Computed values

r²SCAN run on α-Bi2O3 (P21/c) finished: calculated E_g = 2.77 eV [observed: band gap = 2.9 eV]
HSE06 run on CoNd2BaO5 (Immm, No. 71) (remark: 4f levels left out) finished: calculated E_g = 3.03 eV